crystal	symmetry	case	theory	remark	result
fcc Ir	Fm-3m	Sb on Ir's site	r2SCAN meta-GGA	the same calculation in PBEsol missed its lab check	relaxation volume 5.0 Å³; slope of the formation energy with tensile biaxial strain in the (111) plane -176 meV/%; slope of the formation energy with tensile strain under uniaxial stress along [100] -52 meV/%
alpha-Al2O3	R-3c	Si–H defect pair (Si_{Al}–H_{i}), lowest-energy configuration for each charge state	r2SCAN meta-GGA	not checked against measurements	relaxation volume (charge -1, Fermi level at the valence band top) 10.1 Å³; relaxation volume (charge -1, Fermi level at the conduction band bottom) 2.2 Å³
θ-TaN	P-6m2	Al-for-Ta substitution (AlTa)	DFT (PBEsol)	not checked against measurements	relaxation volume -1.9 Å³; slope of the formation energy with tensile biaxial strain in the (001) plane 75 meV/%; slope of the formation energy with tensile strain under uniaxial stress along [100] 26 meV/%
bcc Nb	-	Ag-vacancy complex (AgNb–VNb), in the lowest-lying minimum on its diffusion path	RPBE	a rival form or path lies close; the same calculation in PBEsol missed its lab check	relaxation volume -7.8 Å³
beta-Si3N4	-	B–O defect pair (BSi–ON), lowest-energy configuration for each charge state	DD-r²SCAN	the pair may not be bound; not checked against measurements	relaxation volume (charge -2, Fermi level at the valence band top) -4.8 Å³; relaxation volume (charge -2, Fermi level at the conduction band bottom) -9.3 Å³; slope of the formation energy with tensile biaxial strain in the (001) plane (charge -2, Fermi level at the valence band top) 310 meV/%; slope of the formation energy with tensile strain under uniaxial stress along [100] (charge -2, Fermi level at the valence band top, minimum over orientations) 68 meV/%; slope of the formation energy with tensile strain under uniaxial stress along [100] (charge -2, Fermi level at the valence band top, maximum over orientations) 122 meV/%
diamond (C)	-	Ti substitutional (TiC), lowest-energy configuration for each charge state	r2SCAN meta-GGA	-	relaxation volume (charge +1, Fermi level at the valence band top) 11.5 Å³; relaxation volume (charge +1, Fermi level at the conduction band bottom) 12.3 Å³; slope of the formation energy with tensile biaxial strain in the (001) plane (charge +1, Fermi level at the valence band top, minimum over orientations) -582 meV/%; slope of the formation energy with tensile biaxial strain in the (001) plane (charge +1, Fermi level at the valence band top, maximum over orientations) -565 meV/%; slope of the formation energy with tensile strain under uniaxial stress along [110] (charge +1, Fermi level at the valence band top, minimum over orientations) -386 meV/%; slope of the formation energy with tensile strain under uniaxial stress along [110] (charge +1, Fermi level at the valence band top, maximum over orientations) -189 meV/%
Os	P63/mmc	interstitial H diffusion, H at the maximum of the energy profile for [001] diffusion, neighboring 3 Os	r2SCAN meta-GGA	rough, from a coarse k-mesh	relaxation volume 3.1 Å³
C54 TiSi2	-	N-for-Si substitution (NSi)	RPBE	not checked against measurements	relaxation volume -5.1 Å³; slope of the formation energy with tensile biaxial strain in the (001) plane 40 meV/%; slope of the formation energy with tensile strain under uniaxial stress along [100] 9 meV/%